Within r²SCAN, an O vacancy (charge +1; the missing O was bonded to 1 Ga and 2 Zn; nearest metals Zn at 1.8 Å, Ga at 1.8 Å, Zn at 2.3 Å, Zn at 2.6 Å and Zn at 3.2 Å) in glassy InGaZnO<sub>4</sub> (remark: not checked against measurements; a learned potential made the glass; it may ionize in a larger cell; this form is never the stable one in HSE06) is found to have a second-moment width √M<sub>2</sub> of the full In, Ga and H ESR hyperfine envelope of 31.4 mT, a square root of the second central moment of the full EPR spectrum due to In, Ga and H hyperfine interactions without the nucleus contributing most of 10.1 mT and a PR_spin (fraction of cell, ≈170 atoms) of 0.056.